Crystal	Symmetry	System	Functional	Remark	Result
Ir(C2H4)(acac)(ads) → Ir(C2H4)(ads) + acac(ads) on Ir(111)	-	acac: acetylacetonate	r2SCAN+rVV10//rev-vdW-DF2	this method puts whole depositions too far uphill	reaction energy E_rxn, non-interacting separate adsorbates 0.02 eV
O vacancy in amorphous In–Ga–Zn–O with a cation ratio In:Ga:Zn of 2:1:2	-	model 1 (161 atoms/cell), Fermi level at E_C, reservoir ½O2	HISS	a learned potential made the glass; not checked against measurements	formation energy E^f[X^q] of the lowest-energy site, q = +2 2.72 eV; formation energy E^f[X^q] of the lowest-energy site, q = 0 3.07 eV
amorphous phase of In-Ga-Zn-O with 2:1:3 cation stoichiometry	-	O atom (bonded to 1 Ga and 2 Zn; to 2 Ga and 2 Zn without the defect; 2.14 Å from the defect) at an O vacancy (charge +2; the missing O was bonded to 1 In, 1 Ga and 2 Zn; nearest metals Zn at 2.1 Å, Zn at 2.1 Å, In at 2.4 Å, Ga at 2.6 Å and In at 3.0 Å)	LAK on r2SCAN geometries	such values missed their lab check; a learned potential made the glass	¹⁷O quadrupolar coupling constant C_Q 4.35 MHz
N_O in low-density a-InGaZnO4 (4.75 g/cm³)	-	site average, E_F at the conduction-band edge, referenced to ½N2 and ½O2	HSE06	a learned potential made the glass; not checked against measurements, and a related check on crystals missed	formation energy at charge +1 5.82 eV; formation energy at charge -1 3.89 eV
the reaction AlH(CH3)2* → Al(CH3)2* + H* on Al/Sc-terminated Al3Sc(111)	-	-	rev-vdW-DF2	this method puts whole depositions too far uphill	reaction energy E_rxn, non-interacting separate adsorbates -0.30 eV
I41/amd TiO2 (anatase) as a freestanding (101) slab 4 cation layers thick	-	under -2% biaxial strain, clean surfaces	r2SCAN on r2SCAN+rVV10 geometries	not checked against measurements; these methods wrongly put other TiO2 phases below rutile	energy relative to the bulk rutile (P42/mnm) phase without strain 178.4 meV per cation; energy of the equally strained crystal that it was cut from relative to the bulk rutile (P42/mnm) phase without strain -12.1 meV per cation
In3Ir	Pnma, no. 62	r²SCAN meta-GGA geometry, axes labelled b, a, c from longest to shortest	HSE06	-	Sharvin conductance per unit area through the (111) plane 0.331 ×10¹⁵ S/m²
CH2CHC on the (111) surface of rhodium	-	-	RPBE//rev-vdW-DF2	the same calculation in rev-vdW-DF2 missed its lab check	formation energy w.r.t. CH4(g) + H2(g) 3.71 eV
substitutional carbon on the silicon site in the vicinity of the polar-face 4H-SiC/SiO2 interface	-	SiO2 on carbon-face (000-1) 4H-SiC, site in the SiC 1.4 Å away from interface 2, with 4 nearest-neighbour C	HISS	one site in one model; a metastable level in HSE06; includes a wider rearrangement of the stack; the same calculation in HSE06 missed its lab check	(+2/+1) charge transition level above the VBM of 4H-SiC 1.43 eV
Mo (110), bare	-	reaction [C6H5N]H* + TaCl5 → [C6H5N]TaCl4* + HCl at a full inhibitor layer of aniline (bound by aniline → C6H6N* + ½ H2; 2.6 per nm²), supercell area 1.54 nm², p_gas = 10 Pa	transition-state theory on r2SCAN+rVV10	not checked against measurements; with estimated vibrations	log₁₀ of the net reaction rate per surface site (s⁻¹) at 250 °C, side reactions ignored -3.2; log₁₀ of the net reaction rate per surface site (s⁻¹) at 400 °C, side reactions ignored -2.7; log₁₀ of the net reaction rate per surface site (s⁻¹) at 550 °C, side reactions ignored -2.3
methylated amorphous SiO2 (a model of SiOCH), with 2.8 Si-CH3 and 1.4 OH per nm²	-	reaction O-H* + Ru(tmm)(CO)3 → O-Ru(CO)3(tmm·H)* (Ru(tmm)(CO)3 = tricarbonyl(trimethylenemethane)ruthenium) at a full inhibitor layer of butyltrihydroxysilane (bound by Si(nBu)(OH)3 → SiC4H11O3* + H*; 2.8 per nm²), 1.45 nm² cell	ωB97M-V//r2SCAN+rVV10	not checked against measurements; from a constrained structure, not a true saddle; one patch of a glass that a learned potential made; the slab may have a lower form; the true top may be higher	transition-state energy relative to the separated reactants 1.53 eV; reaction barrier from the adsorbed state 2.20 eV; increase in TS energy caused by the inhibitor, relative to the uninhibited surface, each at its best site 0.90 eV
loss of one Cl atom from adsorbed SiClCH3 to the Cu(111) surface, leaving SiCH3* and Cl*	-	-	RPBE//rev-vdW-DF2	not checked against measurements	reaction energy E_rxn, non-interacting separate adsorbates 0.11 eV
bare Si(100) p(2×2) surface with tilted dimers	-	C atom (bonded to 3 H and C; one of 2 alike) of intact adsorbed AlMe2(OiPr), surface coverage 0.85 nm⁻²	PBEsol ΔSCF on r2SCAN+rVV10 geometries	its lab check passed, but had no case like this; at best metastable, as a reacted form is lower	C 1s core-level binding energy (CLBE, from the surface's pre-adsorption vacuum level, aligned to one measured peak) 289.70 eV
α-Al2O3	R-3c	C on O's site next to Mg on Al's site, charge +1, C1 symmetry, atom: the defect's Mg, with 5 O and 1 C as neighbours	r2SCAN	-	largest wavenumber from the one-atom partial Hessian (rest of the lattice frozen) 544 1/cm; Einstein wavenumber along the intermediate principal axis (all other atoms fixed) 385 1/cm; single-atom vibrational frequency in the softest direction with all other atoms frozen 369 1/cm
hydroxylated (-111) surface of monoclinic HfO2 with 2.3 terminal and 2.3 bridging OH groups per nm²	-	Mo atom (bonded to 2 O and 2 Cl, and to 2 O of the surface) of intact adsorbed MoO2Cl2, surface coverage 0.76 nm⁻²	HSE06 ΔSCF on r2SCAN+rVV10 geometries	its lab check passed, but had no case like this; its calibration, in a metal, may not carry over; less sure, as electrons probably drifted into a level that the hole pulls down; functionals disagree widely; less sure for a transition metal in a compound	Mo 3d5/2 core-level binding energy (CLBE, from the surface's pre-adsorption vacuum level, aligned to one measured peak) 238.32 eV
β-phase Si3N4(0001) with surface group densities of 6.0 nm⁻² (NH2) and 6.0 nm⁻² (NH)	-	reaction N-SiH2(NHtBu)* + NH3 → N-SiH2(NH2)* + tBuNH2 (co-reactant's ligand exchange; following N-H* + SiH2(NHtBu)2 → N-SiH2(NHtBu)* + tBuNH2; the grafted Si is bonded to one NH of the surface), A = 1.50 nm² per surface cell	transition-state theory on r2SCAN+rVV10	this method missed its lab check on barriers	log rate (base 10, s⁻¹ per free site) with the gas at 1 Torr as the initial state, at 100 °C -11.9; log rate (base 10, s⁻¹ per free site) with the gas at 1 Torr as the initial state, at 200 °C -9.0; log rate (base 10, s⁻¹ per free site) with the gas at 1 Torr as the initial state, at 300 °C -7.2; log rate (base 10, s⁻¹ per free site) with the gas at 1 Torr as the initial state, at 400 °C -5.8; base-10 logarithm of the rate constant (s⁻¹) at 100 °C, with the adsorbed state as the initial state -6.3; base-10 logarithm of the rate constant (s⁻¹) at 200 °C, with the adsorbed state as the initial state -2.6